First-principles data

When linnaeite (cobalt(II,III) sulfide) is calculated with PBEsol, the DOS within ~0.4 eV of E_F is 0.625 states/eV per atom.